Computed values

1. Y8As4S3 (C2/m): DFT (PBEsol) B0 83 GPa
2. ZrCoBi (F-43m): r2SCAN+rVV10 B0 135 GPa
3. Si2Se (Pmmn): DFT (r2SCAN) B0 32 GPa
4. Sr3Pd2Cu3 (Cmcm): DFT (r2SCAN) B0 47 GPa
5. Bi3InS6 (R3m): DFT (r2SCAN) B0 24 GPa
6. Pt3Au (R-3m): DFT (r2SCAN) B0 238 GPa
7. ScAg2In (Fm-3m): DFT (r2SCAN) B0 96 GPa
8. Ruddlesden-Popper K3Mn2F7: r2SCAN+U+rVV10 B0 58 GPa
9. Sc6As2S (C2/m): r2SCAN+rVV10 B0 85 GPa
10. ScMn6Si6 (P6/mmm): DFT (r2SCAN) B0 164 GPa
11. C14 ScFe2 (P63/mmc): DFT (r2SCAN) B0 111 GPa
12. MgAgHg (I4mm): DFT (r2SCAN) B0 71 GPa